We ran PBEsol on a neutral N vacancy (next to 1 Al and 3 In) in InAlN2 (P3m1) (36-atom cell) and found that its average outward displacement of the defect's nearest neighbors is -0.071 Å and its maximum atomic displacement in the host lattice is 0.235 Å.
When the $\mathrm{Va_{Au}}^{×}$ defect (next to 12 Au) in cubic AgAu$_7$ (#225) (32-atom supercell) is calculated with r2SCAN, the average outward displacement of the defect's nearest neighbors is -0.063 Å and the maximum atomic displacement in the host lattice is 0.063 Å.
When the $\mathrm{Va_{Si}}^{×}$ defect in FeB-type titanium monosilicide (#62) (32-atom supercell) is calculated with PBE, the average outward displacement of the defect's nearest neighbors is -0.022 Å and the maximum atomic displacement in the host lattice is 0.131 Å.
We ran PBE on a neutral Al-on-N antisite in AlN (F-43m) (32-atom cell) and found that its average outward displacement of the defect's nearest neighbors is 0.400 Å and its maximum atomic displacement in the host lattice is 0.400 Å.
When the $\mathrm{Va_{O}}^{×}$ defect (site 2 of 4) in tetragonal Ba$_3$HfPb$_2$O$_9$ (#123) (30-atom supercell) is calculated with r2SCAN, the average outward displacement of the defect's nearest neighbors is -0.049 Å and the maximum atomic displacement in the host lattice is 0.213 Å.
We ran PBE on the $\mathrm{Va_{Ge}}^{×}$ defect in orthorhombic Si$_2$CGe (#25) (32-atom supercell) and found that its average outward displacement of the defect's nearest neighbors is -0.040 Å and its maximum atomic displacement in the host lattice is 0.500 Å.
We ran r2SCAN on the $\mathrm{Va_{P}}^{×}$ defect in rhombohedral ordered In$_{0.5}$Al$_{0.5}$P$_{0.5}$Sb$_{0.5}$ (#160) (28-atom supercell) and found that its average outward displacement of the defect's nearest neighbors is -0.260 Å and its maximum atomic displacement in the host lattice is 0.555 Å.
When the $\mathrm{Va_{O}}^{×}$ defect (next to 3 Mg and 1 Zn) in monoclinic ordered Mg$_{0.5}$Cd$_{0.25}$Zn$_{0.25}$O (#6) ((001) biaxial strain ε = +0.8% (indexed on the ordered crystal's axes), 32 atoms per cell) is calculated with PBEsol, the average outward displacement of the defect's nearest neighbors is 0.029 Å and the maximum atomic displacement in the host lattice is 0.201 Å.
We ran PBE on the $\mathrm{Va_{Nb}}^{×}$ defect in monoclinic TaNbC (#12) (+1.5% biaxial strain in the (11-20) plane, 24-atom supercell) and found that its average outward displacement of the defect's nearest neighbors is 0.064 Å and its maximum atomic displacement in the host lattice is 0.098 Å.
We ran r2SCAN on a neutral N vacancy in TiTaCN (R3m) (28-atom cell) and found that its average outward displacement of the defect's nearest neighbors is 0.046 Å and its maximum atomic displacement in the host lattice is 0.085 Å.
We ran PBE on the $\mathrm{Va_{Al}}^{×}$ defect (next to 3 Ag and 9 Al) in monoclinic AgAl$_3$ (#12) (36-atom supercell) and found that its average outward displacement of the defect's nearest neighbors is -0.047 Å and its maximum atomic displacement in the host lattice is 0.115 Å.
When the $\mathrm{Va_{Ti}}^{×}$ defect in orthorhombic TiTaW (#74) (36-atom supercell) is calculated with PBEsol, the average outward displacement of the defect's nearest neighbors is -0.203 Å and the maximum atomic displacement in the host lattice is 0.283 Å.
When a neutral Ge vacancy in B20 CoGe (P213) (32-atom cell) is calculated with PBEsol, the average outward displacement of the defect's nearest neighbors is -0.033 Å and the maximum atomic displacement in the host lattice is 0.142 Å.
When the $\mathrm{Va_{Hf}}^{×}$ defect (site 1 of 4) in monoclinic Hf$_2$CN (#10) (24-atom supercell) is calculated with r2SCAN, the average outward displacement of the defect's nearest neighbors is 0.106 Å and the maximum atomic displacement in the host lattice is 0.128 Å.
When a neutral Cl vacancy in LiCl (Immm) (under +1.5% of biaxial strain in the (110) plane, 54-atom cell) is calculated with PBEsol, the average outward displacement of the defect's nearest neighbors is -0.014 Å and the maximum atomic displacement in the host lattice is 0.017 Å.
When a neutral H vacancy in Sr2MgH6 (P-3m1) (27-atom cell) is calculated with PBEsol, the average outward displacement of the defect's nearest neighbors is -0.034 Å and the maximum atomic displacement in the host lattice is 0.087 Å.
When the $\mathrm{Va_{P}}^{×}$ defect in tetragonal ordered InP$_{0.5}$As$_{0.5}$ (#115) (32-atom supercell) is calculated with r2SCAN, the average outward displacement of the defect's nearest neighbors is -0.224 Å and the maximum atomic displacement in the host lattice is 0.246 Å.
When the $\mathrm{Va_{Si}}^{×}$ defect (next to 4 Ge) in monoclinic ordered Sn$_{0.2}$Si$_{0.3}$Ge$_{0.5}$ (#8) (30-atom supercell) is calculated with PBE, the average outward displacement of the defect's nearest neighbors is -0.273 Å and the maximum atomic displacement in the host lattice is 0.502 Å.
When the $\mathrm{Va_{C}}^{×}$ defect in trigonal Hf$_2$ZrCN$_2$ (#164) (24-atom supercell) is calculated with r2SCAN, the average outward displacement of the defect's nearest neighbors is 0.054 Å and the maximum atomic displacement in the host lattice is 0.055 Å.
When the $\mathrm{Pt_{Se}}^{×}$ defect in monoclinic SnPtS$_2$Se$_2$ (#10) (24-atom supercell) is calculated with r²SCAN+D3(BJ), the average outward displacement of the defect's nearest neighbors is -0.113 Å and the maximum atomic displacement in the host lattice is 0.271 Å.
We ran PBEsol on the $\mathrm{Ge_{Si}}^{×}$ defect (site 1 of 4) in trigonal SnGe$_7$Si$_4$ (#156) (36-atom supercell) and found that its average outward displacement of the defect's nearest neighbors is 0.042 Å and its maximum atomic displacement in the host lattice is 0.043 Å.
We ran r2SCAN on the $\mathrm{Ge_{Pt}}^{×}$ defect (next to 2 Ge, 6 Pt and 2 Si) in monoclinic ordered Pt$_2$Ge$_{0.25}$Si$_{0.75}$ (#12) (24-atom supercell) and found that its average outward displacement of the defect's nearest neighbors is 0.017 Å and its maximum atomic displacement in the host lattice is 0.111 Å.
When the $\mathrm{Va_{As}}^{×}$ defect (next to 3 Ga and 1 In) in monoclinic ordered In$_{0.5}$Ga$_{0.5}$P$_{0.5}$As$_{0.5}$ (#8) (36-atom supercell) is calculated with PBE, the average outward displacement of the defect's nearest neighbors is -0.162 Å and the maximum atomic displacement in the host lattice is 0.812 Å.
When a neutral S vacancy (site 4 of 4) in Pb5Sn2S4Se3 (C2) (28-atom cell) is calculated with PBEsol, the average outward displacement of the defect's nearest neighbors is -0.069 Å and the maximum atomic displacement in the host lattice is 0.112 Å.